According to r2SCAN, OsBa2N2 (#139) has a density ρ of 7.153 g/cc, a nearest-neighbor distance averaged over all atoms of 2.240 Å, a unit-cell edge length a of 4.205 Å, a unit-cell parameter c of 12.94 Å and an average of the 2 shortest interatomic distances from the Os site of 1.822 Å.
At the PBEsol level, Sn2Mn2Sc (#139) (remark: not the ground state) shows a density ρ of 6.962 g/cc, a nearest-neighbor distance averaged over all atoms of 2.677 Å, a unit-cell edge length a of 3.913 Å, a unit-cell parameter c of 12.22 Å and an average of the 8 shortest interatomic distances from the Sc site of 3.094 Å.
According to r2SCAN, NbTaK2O6 (#160) has a density ρ of 5.792 g/cc, a nearest-neighbor distance averaged over all atoms of 2.091 Å, a unit-cell edge length a of 5.660 Å, a unit-cell parameter c of 13.89 Å and an average of the 6 shortest interatomic distances from the K site of 2.802 Å.
According to r2SCAN, ZnSnPb2Te4 (#123) has a density ρ of 7.227 g/cc, a nearest-neighbor distance averaged over all atoms of 3.018 Å, a unit-cell edge length a of 4.508 Å, a unit-cell parameter c of 12.54 Å and a mean first-shell distance at the Te site of 3.127 Å.